Calculated properties

Formula & Space group & Case & Functional & Result \\
\hline
VNa2O3 & Cmc2_1 & - & r2SCAN meta-GGA & cell volume per atom 14 Å^3/atom \\
Ce2SrO4 & Cc & - & r2SCAN meta-GGA & density ρ 6.85 g cm⁻³; energy relative to competing phases 72 meV per atom; atomization energy per atom 6.40 eV per atom \\
AuNb2N & Cmcm & (010) surface & r2SCAN meta-GGA & surface energy 1.7 J/m² \\
AuBSe2 & I-42d & - & HSE06+D3 & calculated band-gap energy 1.8 eV \\